{"formula": "ZB GaN containing 4.17% yttrium (cation basis)", "case": "no applied stress, one SQS realization with cell contents Ga46Y2N48", "xc": "LDA", "remark": "not checked against measurements", "total energy difference with respect to the wurtzite phase [meV per formula unit]": 17.0}
{"formula": "layered hexagonal Ga0.75Sc0.25N doped with 16.7 cat% Lu, held flat", "case": "no applied stress, one SQS realization with cell contents Ga28Sc12Lu8N48", "xc": "HSE06 on r2SCAN+rVV10 geometries", "remark": "not checked against measurements", "total energy difference with respect to the wurtzite phase [meV per formula unit]": 163.9}
{"formula": "rock-salt ZnO co-doped with 4.17 at.% Na and 4.17 at.% Sc (cation basis)", "case": "no applied stress, one SQS realization with cell contents Zn44Na2Sc2O48", "xc": "HSE06 on r2SCAN+rVV10 geometries", "remark": "the same calculation in r2SCAN+rVV10 missed its lab check", "total energy difference with respect to the wurtzite phase [meV per formula unit]": 204.0}
{"formula": "ZB GaN containing 8.33% lutetium (cation basis)", "case": "no applied stress, one SQS realization with cell contents Ga44Lu4N48", "xc": "PBEsol", "remark": "not checked against measurements", "total energy difference with respect to the wurtzite phase [meV per formula unit]": 20.2}
{"formula": "layered hexagonal Zn0.67Mg0.33O doped with 16.7 cat% Be, held flat", "case": "no applied stress, one SQS realization with cell contents Zn24Mg16Be8O48", "xc": "HSE06 on r2SCAN+rVV10 geometries", "remark": "not checked against measurements", "total energy difference with respect to the wurtzite phase [meV per formula unit]": 112.0}
{"formula": "Zn-Si co-doped h-BN-like GaN (16.7% Zn, 16.7% Si of cation sites), constrained to be planar", "case": "no applied stress, one SQS realization with cell contents Ga32Zn8Si8N48", "xc": "LDA", "remark": "not checked against measurements", "total energy difference with respect to the wurtzite phase [meV per formula unit]": 466.2}
{"formula": "ZB Al0.67Sc0.33N containing 2.08% lutetium (cation basis)", "case": "no applied stress, one SQS realization with cell contents Al31Sc16LuN48", "xc": "r²SCAN", "remark": "not checked against measurements", "total energy difference with respect to the wurtzite phase [meV per formula unit]": 108.6}
{"formula": "halite-type ZnO with magnesium replacing 66.7% of the host cations", "case": "no applied stress, one SQS realization with cell contents Mg32Zn16O48", "xc": "HSE06 on r2SCAN+rVV10 geometries", "remark": "the same calculation in r2SCAN+rVV10 missed its lab check", "total energy difference with respect to the wurtzite phase [meV per formula unit]": -35.9}
{"formula": "layered hexagonal GaN doped with 12.5 cat% B, held flat", "case": "no applied stress, one SQS realization with cell contents Ga42B6N48", "xc": "LDA", "remark": "not checked against measurements", "total energy difference with respect to the wurtzite phase [meV per formula unit]": 428.2}
{"formula": "layered hexagonal Al0.67Sc0.33N doped with 12.5 cat% La, held flat", "case": "no applied stress, one SQS realization with cell contents Al26Sc16La6N48", "xc": "LDA", "remark": "not checked against measurements", "total energy difference with respect to the wurtzite phase [meV per formula unit]": 88.2}
{"formula": "layered hexagonal (held flat) GaN with Ca on 12.5% of the cation sites and Hf on 12.5% of the cation sites", "case": "stress-free, one quasi-random Ga36Ca6Hf6N48 cell", "xc": "LDA", "remark": "not checked against measurements", "total energy difference with respect to the wurtzite phase [meV per formula unit]": 262.7}
{"formula": "zinc-doped cubic rocksalt GaN (18.8% of cation sites) with a compensating nitrogen deficiency of 6.25% of the N sites", "case": "no applied stress, one SQS realization with cell contents Ga39Zn9N45", "xc": "LDA", "remark": "the same calculation in r2SCAN+rVV10 missed its lab check", "total energy difference with respect to the wurtzite phase [meV per formula unit]": 635.4}
{"formula": "rock-salt AlN co-doped with 8.33 at.% Zn and 4.17 at.% V (cation basis)", "case": "no applied stress, one SQS realization with cell contents Al42Zn4V2N48", "xc": "LDA", "remark": "the same calculation in r2SCAN+rVV10 missed its lab check", "total energy difference with respect to the wurtzite phase [meV per formula unit]": 247.0}
{"formula": "rock salt AlN with Zr on 18.8% of the cation sites and compensating vacancies on 6.25% of the cation sites", "case": "stress-free, one quasi-random Al36Zr9N48 cell", "xc": "r²SCAN", "remark": "the same calculation in r2SCAN+rVV10 missed its lab check", "total energy difference with respect to the wurtzite phase [meV per formula unit]": 219.2}
{"formula": "halite-type GaN with scandium replacing 12.5% of the host cations", "case": "no applied stress, one SQS realization with cell contents Ga42Sc6N48", "xc": "r2SCAN+rVV10", "remark": "this method missed its lab check", "total energy difference with respect to the wurtzite phase [meV per formula unit]": 665.1}
{"formula": "layered hexagonal polymorph of GaN (kept unbuckled) with magnesium on 6.25% of the metal sites and 2.08% of the nitrogen sites vacant for charge balance", "case": "no applied stress, one SQS realization with cell contents Ga45Mg3N47", "xc": "LDA", "remark": "not checked against measurements", "total energy difference with respect to the wurtzite phase [meV per formula unit]": 416.1}